DFT results

Crystal  Case  Method  Largest Δr(C–H) upon adsorption [Å]
Zr(NEtMe)4 adsorbed on Ru(0001), with a quarter layer of O in hcp hollows (2×2)  adsorbed without dissociation, 0.57/nm²  r2SCAN+rVV10  0.035